hydroxylated β-Ga₂O₃(010) at a terminal OH coverage of 5.8 nm⁻² and a bridging OH coverage of 5.8 nm⁻², Ga atom (in C4H10Ga; bonded to 2 C, and to 2 O of the surface) of the adsorbed product of the step O-H* + GaEt3 → O-GaEt2* + C2H6, adsorbed at an areal density of 0.73/nm² by PBEsol ΔSCF on r2SCAN+rVV10 geometries (remark: not checked against measurements; the product may have lower forms) -> shift in Ga 2p3/2 binding energy from Ga bonded to 3 C in gas-phase GaEt3 -0.85 eV